First-principles data

compound & case & theory & calculated smallest direct gap [eV] \\
\hline
cubic perovskite RbTaO₃ & using the KTaO₃ cell parameters & HISS+SOC & 4.528 \\